DFT results

DFT (LDA) gives KSnSe3 in P-1 a m_h* (harmonic average over directions) of 0.996 m_e.

hybrid DFT (HSE06) predicts that hexagonal Ta4AuC2S in P-6m2, no. 187 (remark: doubtful: it includes the strain energy of another functional's geometry) has an enthalpy of formation of -0.70 eV atom⁻¹.

optB88-vdW predicts that rhombohedral Ag2Si in R-3m, no. 166 (in the Li2Si lattice) has a DOS within ~0.2 eV of E_F of 0.232 states/eV per atom.

DFT (r2SCAN) predicts that rhombohedral GePb8C in R3m, no. 160 has a theoretical density of 8.262 g/cm^3, a mean distance to the closest neighbouring atom of 2.723 Å, a lattice parameter along the a axis of 4.543 Å, a unit cell dimension c of 58.79 Å and a d_avg (Pb site to first-shell neighbours) of 2.890 Å.